First-principles data

amorphous SiO2 surface at a coverage of 4.1 OH per nm², C atom (in C6H16HfN2; bonded to 3 H and C; one of 2 alike) of the adsorbed product of the step O-H* + O-Hf(NEtMe)3* → (O)2Hf(NEtMe)2* + HNEtMe (earlier: Hf(NEtMe)4 binds at O-H and loses NEtMe as HNEtMe), coverage 0.69 per nm² / r²SCAN ΔSCF on r²SCAN+rVV10 geometries (remark: not checked against measurements; one small patch, and a learned potential made the glass; the surface is metastable, as it has a lower form; the product may have lower forms) / C 1s BE shift referenced to C attached to 3 H and one C in TEMAHf vapor -0.29 eV / initial-state part of the C 1s shift (relative to C bonded to 3 H and C in gaseous Hf(NEtMe)4) 0.30 eV / final-state (screening) part of the C 1s shift (relative to C bonded to 3 H and C in gaseous Hf(NEtMe)4) -0.59 eV